First-principles data

Crystal  Space group  Case  Theory  Remark  Hole mobility at 300 K (normal to the strained plane) [cm²/(V s)]
AlGa2InP4  P-4m2  biaxially strained by +1% in the (001) plane  PBEsol on HSE06 bands with spin–orbit coupling  doubtful  131.7
3R-MoTe2  -  -  PBEsol on HSE06 bands with spin–orbit coupling  doubtful  23.22
SnHfS4  P3m1  biaxially strained by -1.5% in the (0001) plane  PBEsol on HSE06 bands with spin–orbit coupling  doubtful  0.220
3R-MoSe2  -  biaxially strained by -1.2% in the (0001) plane  PBEsol on HSE06 bands with spin–orbit coupling  doubtful: the differences between the cells may be largely numerical noise or rounding  104.6
B4N3P  Cm  biaxially strained by -1% in the (001) plane  PBEsol on HSE06 bands with spin–orbit coupling  doubtful  247.4
B2NP  P3m1  -  PBEsol on HSE06 bands with spin–orbit coupling  doubtful  504.8
SiGe  P-6m2  -0.5% biaxial strain in the (0001) plane  PBEsol on HSE06 bands with spin–orbit coupling  -  2186